DFT results

Calculations on Ta on Ti's site in rutile TiO2 (P42/mnm) (with the pure elements as reservoirs) with HSE06 hybrid DFT (remark: a hybrid suits this metal reservoir poorly; not checked against measurements) yield a ΔHf (EF = E_VBM + Eg/2) of -0.67 eV, a lowest-formation-energy charge state at midgap of 1 e, an E_form at the VBM (q = +1) of -2.38 eV and an E_form at the VBM (q = 0) of 0.80 eV. Calculations on the Al_Re defect in Al₆Re (Cmcm) with RPBE + dilute-defect thermodynamics with r2SCAN vibrations (remark: not checked against measurements) yield a log10 of the equilibrium defect concentration per lattice site at 400 °C in the stoichiometric crystal of -9.7, a lg cd at thermal equilibrium, 400 °C, +0.2 at.% Al off stoichiometry, cd per lattice site of -2.8 and a lg cd at thermal equilibrium, 400 °C, +0.2 at.% Re off stoichiometry, cd per lattice site of -19.2. Calculations on one CH4 molecule in phosphosilicate glass with one P to eight Si (modelled as Si32P4O74) (at one cell's lowest site, centred 3.07 Å from the nearest atom of the undisturbed glass, closest contact H to O 2.73 Å, at rest) with r2SCAN+rVV10 (remark: the glass is a bond-switching model) yield a 7th highest guest harmonic frequency in the frozen-host approximation of 1320 1/cm, a 8th highest guest harmonic frequency in the frozen-host approximation of 1310 1/cm, a 9th highest guest harmonic frequency in the frozen-host approximation of 1300 1/cm, a 10th highest guest harmonic frequency in the frozen-host approximation of 300 1/cm, a 11th highest guest harmonic frequency in the frozen-host approximation of 190 1/cm and a 12th highest guest harmonic frequency in the frozen-host approximation of 160 1/cm. Calculations on the reaction Ru(CH3C(O)CHC(CH2)O)(acac)(CO)2* → Ru(acac)(CO)2* + CH3C(O)CHC(CH2)O* on Ru(10-15) (acac: acetylacetonate) with rev-vdW-DF2 (remark: this method missed its lab check; the barrier may be far too high, as the path may not begin at the reactant's lowest pose) yield an activation energy (Ea) relative to the adsorbed reactant state of 0.58 eV. With PBE0-D3(BJ)/SMD//B3LYP-D4 with 12 explicit outer waters, we obtain for the reaction [Ni(H₂O)₆]²⁺ + C₂H₃N₃ ⇌ [Ni(C₂H₃N₃)(H₂O)₅]²⁺ + H₂O in aqueous solution (ligand, in any protonation state: 1,2,4-triazole) (remark: the same calculation in ωB97M-V/SMD missed its lab check; the method's mean absolute error on like measurements is 2.2 log units) a base-10 logarithm of the binding constant K at 25 °C of 4.7. Calculations on outward nitrogen transport at the (111)-oriented rhodium surface (1.8 N nm⁻², initial state: lowest-energy site 2.15–4.3 Å deep, final state: lowest-energy site ≤ 2.15 Å deep) with BEEF-vdW on rescaled rev-vdW-DF2 geometries yield an overall activation barrier Ea (not ZPE-corrected) of 1.58 eV. Calculations on the gas-phase reaction HfCp(NMe2)3 + HF → HfF(NMe2)3 + CpH with ωB97M(2)//PBE0-D3(BJ) (remark: not checked against measurements) yield a heat of reaction at 298 K (ΔH, negative if exothermic) of -24.2 kJ/mol. Calculations on BF3 adsorbed on Ir(211) with detailed balance with unit sticking on r2SCAN+rVV10//rev-vdW-DF2 (remark: the same calculation in rev-vdW-DF2 missed its lab check on binding energies) yield a log10 of the desorption rate constant in s⁻¹ at 200 °C of 11.1, a log10 of the desorption rate constant in s⁻¹ at 300 °C of 11.6 and a log10 of the desorption rate constant in s⁻¹ at 400 °C of 11.9. With optB88-vdW//r2SCAN+rVV10, we obtain for the reaction [C5H7O2]* + WCl5 → Cl* + [C5H7O2]WCl4* at a full inhibitor layer of acetylacetone (enol) (bound by Hacac → C5H7O2* + ½ H2; 2.7 per nm²) on clean (110) facet of W (1.48 nm² surface unit cell) (remark: not checked against measurements; from a constrained structure, not a true saddle; the adsorbed precursor is ionized, so this holds only at about one per cell; the top may be a constrained point on the way into the layer) a reaction barrier from the adsorbed state of 1.18 eV. With RPBE on r2SCAN geometries, we obtain for the (0001) intrinsic stacking fault with ...ABABCBCB... stacking in rhenium (Re) (P6₃/mmc) (3% compressive strain normal to the plane, including the work done against the constant normal stress) (remark: not checked against measurements) a planar fault energy of 52.2 mJ/m². Calculations on the reaction MoCl* → Mo* + Cl* on Si-terminated hexagonal MoSi2(10-11) with RPBE//rev-vdW-DF2 yield an activation energy (Ea) relative to the adsorbed reactant state of 1.33 eV. Calculations on the As_Sb defect in indium monoantimonide (InSb) (under the most favourable growth conditions for the dopant, Δμ_As = -0.32 eV and Δμ_Sb = 0 eV relative to the elemental phases) with r2SCAN+rVV10 with HSE06 band edges (remark: an unsure finite-size correction; not checked against measurements) yield an E_form at the VBM (q = 0) of 0.14 eV and a ΔHf (EF = E_VBM + Eg/2) of 0.14 eV. With ωB97M-V//ωB97X-D3(BJ), we obtain for gaseous SeO2Br2 (name: dibromodioxoselenium) an O 2p contribution to the orbital from which the electron is removed in vertical ionisation of 86 %, a Br 4p contribution to the orbital from which the electron is removed in vertical ionisation of 13 % and a root-mean-square (RMS) radius of the orbital from which the electron is removed in vertical ionization of 1.8 angstrom. Calculations on a Ga atom (bonded to 5 O at 1.85 to 2.02 Å) (the highest in coupling of 3 such) in amorphous form of Ga₂O₃ (undefected host, quenched structure no. 2) with r2SCAN meta-GGA (remark: such values missed their lab check; a learned potential made the glass) yield a ⁷¹Ga quadrupole coupling constant (C_Q) of -10.1 MHz and a quadrupolar asymmetry parameter ηQ of 0.20. With GGA-PBEsol, we obtain for BaPtSi₃ (I4mm) (r2SCAN-relaxed structure) a Sharvin conductance per unit area through the (001) plane of 0.339 ×10¹⁵ S/m², a Sharvin conductance per unit area through the (100) plane of 0.486 ×10¹⁵ S/m², a Sharvin conductance per unit area through the (110) plane of 0.485 ×10¹⁵ S/m², a Sharvin conductance per unit area through the (101) plane of 0.474 ×10¹⁵ S/m² and a Sharvin conductance per unit area through the (111) plane of 0.476 ×10¹⁵ S/m². Calculations on the bcc Nb Σ33(118)[11̄0] STGB with RPBE (remark: not checked against measurements) yield a work of separation per unit area of 3.54 J/m².